Calculated properties

compound & system & functional & remark & C 1s core-level binding energy (CLBE, from the surface's pre-adsorption vacuum level, aligned to one measured peak) [eV] \\
\hline
bare amorphous InGaZnO4 & C atom (bonded to 3 H and N; one of 10 alike) of intact adsorbed Ta(NMe2)5, coverage 0.86 per nm² & PBEsol ΔSCF on r2SCAN+rVV10 geometries & its lab check passed, but had no case like this; one small patch, and a learned potential made the glass; partly dissociated, with a bond stretched by over 18%; at best metastable, as a reacted form is lower; a bond of the surface opens & 291.13 \\
α-cristobalite SiO2(101) with 4.9 single silanols per nm² & C atom (in C6H18N3Si; bonded to 3 H and N; one of 6 alike) of the adsorbed product of the step O-H* + SiH(NMe2)3 → O-Si(NMe2)3* + H2, coverage 0.61 per nm² & r2SCAN ΔSCF on r2SCAN+rVV10 geometries & its lab check passed, but had no case like this; the product may have lower forms & 291.18 \\